DFT results

Within DFT (PBEsol), HfNbCSn (#164) (remark: without LO-TO splitting) is found to have a maximum zone-center phonon frequency (no LO-TO splitting) of 634 1/cm.